TaMo3CN (Imm2) by r²SCAN => a 4.305 Å, b lattice parameter 4.327 Å, length of lattice vector c 8.002 Å, crystallographic density Dx 11.03 g cm⁻³, mean nearest-neighbour (NN) spacing 2.092 Å
ZrNbCO (P4/mmm) by HSE06 => N(E) within ~0.2 eV of EF 0.310 states/eV per atom, average electron speed at the Fermi level 9.151 10⁵ m/s